Computed values

We ran DFT (PBEsol) on the (010) facet of PdSeS (Pca21) (film 5.7 angstroms in thickness) and found that its surface energy γ is 0.88 J/m².